Formula, System, Functional, Remark, Result
the gas-phase dissociative ionization e⁻ + TiH(vinyl)3 → Ti(vinyl)3 + H⁺ + 2 e⁻, -, PBE0-D3(BJ)//ωB97X-D3(BJ), not checked against measurements, thermochemical threshold energy at 0 K 16.02 eV
N on O's site near the interface of amorphous Al2O3 on amorphous InGa3Zn2O8, "0.2 Å into the amorphous InGa3Zn2O8 from interface 1, at a site bonded to 1 Al + 1 Ga + 1 Zn", r²SCAN, one site in one model; the glass itself may hold the carrier; a nearby site is lower; a lower state of another sort isn't counted; includes a wider rearrangement of the stack; not converged with the cell's size; the same calculation in HSE06 missed its lab check, transition level above valence band of amorphous InGa3Zn2O8 (+4/+3) 0.50 eV; transition level above valence band of amorphous InGa3Zn2O8 (+3/+2) 0.98 eV